{"formula": "anatase TiO2 with 1 Zn for Ti and 2 Sb for Ti in 16 formula units", "case": "lowest arrangement found, stress-free", "xc": "HSE06 on r2SCAN+rVV10 geometries", "remark": "the same calculation in r2SCAN+rVV10 missed its lab check; the rutile cell can't hold a distortion that may lower it; these methods wrongly put other TiO2 phases below rutile", "energy relative to the rutile phase [meV per formula unit]": -36.8}
{"formula": "amorphous indium gallium oxide with an atomic In:Ga ratio of 1:2", "case": "O atom (bonded to 1 In and 2 Ga; 2.94 Å from the defect) at interstitial H (charge +1; as a hydroxyl; nearest metals In at 2.5 Å, In at 2.5 Å, In at 2.7 Å, Ga at 2.7 Å and Ga at 2.7 Å)", "xc": "HSE06 on r2SCAN geometries", "remark": "such values missed their lab check; a learned potential made the glass", "quadrupole coupling C_Q of ¹⁷O [MHz]": 5.48}
{"formula": "baddeleyite-type HfO2", "case": "Li_i-Lu_Hf complex, charge +1, spin 1/2, about C1 symmetry, nucleus: Lu with 7 O at 2.18 to 2.31 Å and 1 Li at 2.60 Å, part of the defect, 2.31 Å from the atom with the most spin", "xc": "r2SCAN on HSE06 geometries", "remark": "the isotropic part lacks core polarization", "isotropic ¹⁷⁵Lu hyperfine coupling a [MHz]": -16.3, "axial ¹⁷⁵Lu hyperfine coupling b (A∥ = a + 2b) [MHz]": 1.50}
{"formula": "gas-phase adduct of SiF4 with (CH3)2NNH2 preceding protonolysis to SiF3NHN(CH3)2 and HF", "case": "multiplicity: singlet", "xc": "PW6B95-D3(BJ)//ωB97X-D3(BJ)", "remark": "not checked against measurements", "enthalpy at 298 K relative to the separated reactants [kJ/mol]": -50.5}
{"formula": "interstitial oxygen near the interface between amorphous SiO2 and the underlying amorphous InGaZnO4", "case": "5.1 Å into the amorphous InGaZnO4 from interface 1, bonded to 1 O at charge +2, bonded to 1 Ga + 1 In + 1 Zn at charge 0, Fermi level at the VBM of amorphous InGaZnO4, against O2 molecules", "xc": "HISS", "remark": "one site in one model; includes a wider rearrangement of the stack; its depth differs with its charge; not checked against measurements", "formation energy (charge +1) [eV]": -0.71}
{"formula": "monoclinic (P21/c) ZrO2 with Sn on 6.25% of the cation sites", "case": "clamped to the polar phase's (111) plane at -2% biaxial strain, in its own lowest orientation, one quasi-random Zr30Sn2O64 cell", "xc": "r2SCAN+rVV10", "remark": "the monoclinic phase is strongly distorted", "mean Born effective charge of Sn [e]": 4.47, "mean Born effective charge of Zr [e]": 5.32, "mean Born effective charge of O [e]": -2.63}
{"formula": "3C-SiC", "sg": "No. 216", "case": "point defect Pt_Si, 3C polytype, charge +1, spin 1/2, about C1 symmetry, nucleus: Si with 4 C at 1.88 Å, 3.15 Å from the atom with the most spin", "xc": "DD-PBE0 on HSE06 geometries", "net spin on the atom (in its Voronoi cell) [electrons]": 0.018}
{"formula": "reaction cyclo[C(CCH2)CCHCHCH]* → cyclo[CCCHCHCH]* + CH2C* on Co/Si-terminated CoSi2(110)", "xc": "harmonic transition-state theory on rev-vdW-DF2", "remark": "this method missed its lab check on barriers; the surface itself rearranges; the barrier may be too low, as DFT didn't follow the whole path", "log10 of the backward rate constant in s⁻¹ (300 °C, per site at unit coverages)": 2.8}
{"formula": "anatase TiO2(001) with a terminal hydroxyl coverage of 4.7 OH/nm²", "case": "reaction OH* + tBuOH → OtBu* + H2O (surface group's replacement), 1.28 nm² simulation cell", "xc": "rev-vdW-DF2//r2SCAN+rVV10", "remark": "not checked against measurements", "adsorption energy before reaction (negative if bound) [eV]": -0.88, "reaction energy (from the separated reactants to the separated products) [eV]": -0.36, "reaction energy (from the separated reactants to the adsorbed products, before desorption) [eV]": -0.57, "desorption energy of the gaseous product [eV]": 0.21}
{"formula": "interstitial O near the interface of Al2O3 on 4H-SiC(0001)", "case": "0.4 Å into the amorphous Al2O3 from interface 2, the C face, (000-1), of 4H-SiC against Al2O3, bonded to 1 Al + 1 C at charge +1, bonded to 1 Al + 1 C at charge 0", "xc": "HSE06", "remark": "one site in one model; shallow levels aren't counted", "stable charge with the Fermi level at the VBM of 4H-SiC [e]": 1, "stable charge with the Fermi level at the CBM of 4H-SiC [e]": 0.00}
{"formula": "α-cristobalite SiO2(101) with 2.4 OSiMe3 and 2.4 OH per nm²", "case": "one impact of a neutral 25 eV Ar atom, incident along the normal, aimed at a point 0.1 Å from the highest Si atom, on a line that passes 0.87 Å from H 2.2 Å above the top and 1.28 Å from C 1.2 Å above the top, slab at 0 K, depths below the host's highest atom, negative above it", "xc": "r2SCAN molecular dynamics", "remark": "the total energy wasn't well conserved; one trajectory, not a mean", "kinetic energy of the slab (at 40.6 fs) [eV]": 7.82, "kinetic energy of the slab (at 46.2 fs) [eV]": 11.67, "kinetic energy of the slab (at 96.6 fs) [eV]": 8.99, "kinetic energy of the slab (at 142.1 fs) [eV]": 8.54, "kinetic energy of the slab (at 164.7 fs) [eV]": 7.51, "kinetic energy of the slab (at 210.4 fs) [eV]": 7.97}
{"formula": "amorphous InGaZnO4 generated with a cooling rate of 270 K/ps", "case": "O atom (neighbours Ga at 1.87 Å (which has 4 O), Zn at 1.97 Å (4 O), Ga at 2.05 Å (4 O), Zn at 2.12 Å (4 O); 2.38 Å from the defect) at an O vacancy with one H 2.3 Å away (charge -1; as H on metal; the missing O was bonded to 2 In and 2 Zn; the metals nearest to the vacant site are Zn at 1.6 Å, In at 1.8 Å, Zn at 1.9 Å, In at 2.3 Å and Ga at 3.4 Å)", "xc": "LAK on r2SCAN geometries", "remark": "such values missed their lab check; a learned potential made the glass; it may ionize in a larger cell; metals trap two of the electrons, and in HSE06 such forms are almost never as stable as charge +1; the sign means little, as η is near 1", "quadrupole coupling C_Q of ¹⁷O [MHz]": 3.38, "field-gradient asymmetry η": 0.97}
{"formula": "(La, V):ZrO2, antipolar orthorhombic Pbca, La/(all cations) = 3.12%, V/(all cations) = 3.12%", "case": "no applied stress, one SQS realization with cell contents Zr30LaVO64", "xc": "r2SCAN", "remark": "not checked against measurements", "energy relative to the polar Pca21 phase [meV per formula unit]": 0.8}
{"formula": "Al2O3-covered Ge(001)", "case": "Ge atom (bonded to 1 O at 1.84 Å and 3 Ge at 2.49 to 2.55 Å; 0.0 Å from the defect's centre; 0.3 Å into the Ge from the interface) at a Ge dangling bond (backed by three Ge) (charge +1; 0.3 Å into the Ge from the interface) in a stack", "xc": "PBEsol ΔSCF on HSE06 geometries", "remark": "atoms' shifts narrowly missed their lab check; one small model of the interface; includes a wider rearrangement of the stack; a final state kept from drawing electrons into an empty level", "core-level Ge 2p binding-energy shift (relative to the mean line inside the Ge without the defect) [eV]": 0.62, "initial-state part of the Ge 2p shift (relative to the mean line inside the Ge without the defect) [eV]": 0.46, "final-state (screening) part of the Ge 2p shift (relative to the mean line inside the Ge without the defect) [eV]": 0.16}
{"formula": "normal spinel MgAl2O4", "case": "point defect Ru_Mg", "xc": "DD-RSH-CAM", "distance from the Ru atom to its nearest neighbour, O (charge -3) [Å]": 1.94, "displacement of the Ru atom from the lattice site (charge -3) [Å]": 0.77}
{"formula": "Si", "case": "Sn_Si-S_Si complex, charge +1, spin 1/2, about C3v symmetry, nucleus: Si with 4 Si at 2.36 Å, 5.85 Å from the atom with the most spin, mean of 3 alike", "xc": "r2SCAN on HSE06 geometries", "remark": "probably depends on the cell's size; the isotropic part lacks core polarization", "isotropic ²⁹Si hyperfine coupling a [MHz]": -13.5, "axial ²⁹Si hyperfine coupling b (A∥ = a + 2b) [MHz]": -0.37}
{"formula": "monoclinic ZrO2", "case": "point defect N_i, spin magnetic moments of 1 and 0 μB in charge states +2 and +1, respectively", "xc": "HISS", "remark": "such values missed their lab check", "vertical emission energy if radiative (electron capture at charge +2) [eV]": 1.25, "vertical photoionization energy (electron release from charge +1) [eV]": 5.35}
{"formula": "corundum (Al2O3)", "case": "point defect Ta_Al, charge q = 0, 2S = 2, n_def = 1×10²⁰ cm⁻³", "xc": "HSE06 (partly with r2SCAN force constants) + T-matrix and Boltzmann transport", "remark": "the same calculation in r2SCAN missed its lab check; leaves out scattering by the defect's spin or reorientation; the force constants are rough", "mean phonon-defect scattering rate (2 THz) [ns⁻¹]": 5.5, "mean phonon-defect scattering rate (3 THz) [ns⁻¹]": 84, "mean phonon-defect scattering rate (4 THz) [ns⁻¹]": 520, "mean phonon-defect scattering rate (6 THz) [ns⁻¹]": 160, "mean phonon-defect scattering rate (8 THz) [ns⁻¹]": 140, "mean phonon-defect scattering rate (12 THz) [ns⁻¹]": 150}
{"formula": "the gas-phase ligand exchange MoHCl3 + SiH4 → MoH2Cl2 + SiH3Cl", "xc": "transition-state theory with Eckart tunneling on PBE0-D3(BJ)//ωB97X-D3(BJ)", "remark": "not checked against measurements", "log10 of the rate constant in cm³ molecule⁻¹ s⁻¹ (100 °C, high-pressure limit)": -24.4, "log10 of the rate constant in cm³ molecule⁻¹ s⁻¹ (200 °C, high-pressure limit)": -22.0, "log10 of the rate constant in cm³ molecule⁻¹ s⁻¹ (300 °C, high-pressure limit)": -20.4, "log10 of the rate constant in cm³ molecule⁻¹ s⁻¹ (400 °C, high-pressure limit)": -19.2}
{"formula": "a-ZrO2 with Pt(111) top and bottom electrodes", "case": "O atom (bonded to 4 Zr at 2.07 to 2.43 Å; 3.7 Å into the amorphous ZrO2 from the electrode's outer plane) in a stack", "xc": "LAK ΔSCF on r2SCAN geometries", "remark": "atoms' shifts narrowly missed their lab check; one small model of the interface; the shift's zero is unsure by a few tenths of an eV", "core-level O 1s binding-energy shift (relative to the mean line 3 to 5.5 Å from the metal in the amorphous ZrO2) [eV]": 0.90}
{"formula": "AlN:In,Y (8.33 and 8.33 cat%, respectively), layered hexagonal structure with the layers fixed flat", "case": "no applied stress, one SQS realization with cell contents Al40In4Y4N48", "xc": "r2SCAN+rVV10", "effective coordination number of N": 4.2, "mean bond length of N [Å]": 1.978}
{"formula": "Pca2₁ HfO2 with 12.5% Al on cation sites, compensated by vacancies on 3.12% of O sites", "case": "(001) thin film, in-plane biaxial strain 0%, one Hf28Al4O62 quasirandom supercell, homogeneous ferroelectric switching along the polar/spacer layer-exchange path", "xc": "r2SCAN+rVV10", "remark": "a more distorted form of the stress-free polar phase is lower", "mean travel of the anions relative to the cations [Å]": 0.330, "effective charge of an anion over its travel [e]": -1.95}
{"formula": "MoCp2Cl2 adsorbed on Mo(110) precovered with 9.1 NH per nm²", "case": "periodic surface cell of 1.75 square nanometres", "xc": "r2SCAN+rVV10//rev-vdW-DF2", "remark": "the same calculation in rev-vdW-DF2 missed its lab check on clean surfaces; the layer rearranges into a higher form than its reference, and a lower one may exist; an adsorbed state may be short-lived; the layer has a lower arrangement that the search missed", "adsorption energy (negative if bound) [eV]": -1.93}
{"formula": "Al2 Au1", "sg": "No. 225", "case": "point defect Mo_Al", "xc": "PBEsol on r2SCAN geometries", "remark": "not checked against measurements; a moment differs between the k-meshes; may not be converged with the cell's size", "solution energy (against bulk Mo and bulk Al) [eV]": 2.73}
{"formula": "Rh at the coincidence interface of Cu(111) with bcc Ta(110)", "case": "one solute atom per 0.78 nm², matched at 14:10 surface cells, rotated by 10.2°, Ta strained by 3.1% and -2.7%", "xc": "PBEsol", "remark": "the same calculation in r2SCAN missed its lab check; an idealized interface, with no sites tried inside the Ta; the conductor would break within itself first", "Rice-Wang change in the work of separation per solute atom (negative if embrittling) (solute on the Cu fracture surface) [eV]": 0.99}
{"formula": "amorphous In-Ga-Zn-O (In:Ga:Zn = 1:3:6)", "case": "In atom (bonded to 6 O at 2.09 to 2.53 Å), defect-free, melt-quenched sample 5", "xc": "LAK on r2SCAN geometries", "remark": "such values missed their lab check, which had only other elements; a learned potential made the glass", "quadrupole coupling C_Q of ¹¹⁵In [MHz]": 271}
{"formula": "Ga1 N1", "case": "S_N-Cd_Ga complex, charge +1, spin 1/2, about C1 symmetry, nucleus: Cd with 3 N at 2.10 to 2.21 Å and 1 S at 2.40 Å, part of the defect, 2.21 Å from the atom with the most spin", "xc": "PBEsol on HSE06 geometries", "net spin on the atom (in its Voronoi cell) [electrons]": 0.028}
{"formula": "CH3CH2OH* → CH3CHOH* + H* on Ru(0001) precovered with 0.6 cymene nm⁻²", "case": "1.59 nm² cell, cymene: p-cymene", "xc": "harmonic transition-state theory on RPBE//rev-vdW-DF2", "log10 of the forward rate constant in s⁻¹ (200 °C)": 4.8, "log10 of the forward rate constant in s⁻¹ (300 °C)": 6.1, "log10 of the forward rate constant in s⁻¹ (400 °C)": 7.1, "log10 of the backward rate constant in s⁻¹ (300 °C, per site at unit coverages)": 7.2}
{"formula": "gaseous CrO2(OH)", "case": "name: hydroxodioxochromium", "xc": "G0W0@ωB97X-D3(BJ)//ωB97X-D3(BJ)", "remark": "not checked against measurements", "binding energy of occupied level 7 (counted from the highest, with levels of like energy grouped) [eV]": 14.1, "binding energy of occupied level 8 (counted from the highest, with levels of like energy grouped) [eV]": 14.6, "binding energy of occupied level 9 (counted from the highest, with levels of like energy grouped) [eV]": 14.9, "binding energy of occupied level 10 (counted from the highest, with levels of like energy grouped) [eV]": 15.1, "binding energy of occupied level 11 (counted from the highest, with levels of like energy grouped) [eV]": 18.1, "binding energy of occupied level 12 (counted from the highest, with levels of like energy grouped) [eV]": 28.7}
{"formula": "Al1 As1", "case": "Sn_i diffusion, path: the lowest for long-range travel, charge +2", "xc": "r2SCAN", "remark": "a rival form or path lies close; not checked against measurements", "lowest principal value of the saddle's elastic dipole less the ground state's orientation average (positive if it expands the crystal) [eV]": -8.2, "middle principal value of the saddle's elastic dipole less the ground state's orientation average (positive if it expands the crystal) [eV]": 0.2, "highest principal value of the saddle's elastic dipole less the ground state's orientation average (positive if it expands the crystal) [eV]": 8.0}
{"formula": "one CH4 molecule on free-standing monolayer h-BN with a triangular 16-atom hole (ten B and six N) whose 12 rim atoms are replaced by O", "case": "relaxed defect asymmetric between its two sides, one designated the upper", "xc": "r2SCAN+rVV10", "remark": "r2SCAN+rVV10 missed its lab check on the few such cases measured", "adsorption energy (in its physisorption well on the upper side, negative if bound) [eV]": -0.118}
{"formula": "hexagonal La2O3", "case": "point defect Cr_La, spin magnetic moments of 2 and 3 μB in charge states +1 and 0, respectively", "xc": "DD-r2SCAN", "remark": "the host also self-traps holes; such values missed their lab check", "vertical emission energy if radiative (hole capture at charge 0) [eV]": 1.41, "vertical photoionization energy (hole release from charge +1) [eV]": 4.81}